Calculated properties

BaCaGa4 [Pmmm]; PBE; lattice constant a: 4.369 Å; cell parameter along the b axis: 4.843 Å; c lattice constant: 7.568 Å; density: 4.732 g/cm^3; average distance from each atom to its closest neighbor: 2.820 Å
Cd4SnS3Te2 [I4mm]; r²SCAN; lattice constant a: 4.162 Å; c lattice constant: 28.51 Å; density: 6.187 g/cm^3; average distance from each atom to its closest neighbor: 2.672 Å; min. Te–1NN distance: 2.949 Å; largest Te–ligand distance in the first coordination shell: 2.960 Å